First-principles data

| Compound | Symmetry | Theory | Result |
|---|---|---|---|
| La$_{2}$Rh$_{3}$AuGe$_{4}$ | P$\bar{4}$m2 | r2SCAN | reflectivity at 450 nm 43 %; reflectivity at 550 nm 43 %; reflectivity at 633 nm 49 %; reflectivity at 650 nm 50 % |
| Ba$_{6}$Ca | R$\bar{3}$m | r2SCAN | d ln M/d ln V 0.10; bulk modulus −V(∂P/∂V) 9.2 GPa |
| CaRu$_{2}$GeSi | I4mm | r2SCAN | ε″ (interband, 3 eV) 11; ε″ (interband, 5 eV) 8.5 |
| NbSi | P2$_{1}$2$_{1}$2$_{1}$ | r2SCAN | formation energy from the elements -0.54 eV atom⁻¹ |
| K$_{2}$Ir(NH$_{3}$)Cl$_{5}$ | Pnma | r2SCAN | formation energy from the elements -1.20 eV atom⁻¹ |
| BaMgIr | P4/nmm | r2SCAN | electric field gradient V$_{zz}$ at Ba -2.37 ×10²¹ V/m²; Ba-site field-gradient asymmetry parameter 0.00; unsigned quadrupole coupling constant (QCC) of Ba 13.5 MHz; highest Ba NQR frequency 6.77 MHz; electric field gradient V$_{zz}$ at Mg -0.03 ×10²¹ V/m² |
| Am$_{4}$S$_{7}$ | P$\bar{4}$2m | r2SCAN | average Bader volume of Am 19.4 Å³; average Bader volume of S 23.7 Å³ |
| Nb$_{12}$Pd$_{3}$In | Pmmm | r2SCAN | average net Bader charge per Nb atom 0.46 e; average net Bader charge per Pd atom -1.56 e; average net Bader charge per In atom -0.84 e |